First-principles data

crystal, symmetry, method, bulk elastic modulus [GPa]
sodium hexahydroxostannate(IV), R-3, r2SCAN+rVV10, 37
Y-Al-Bi compound Y₁₀Al₃Bi₃, P-62m, r²SCAN, 61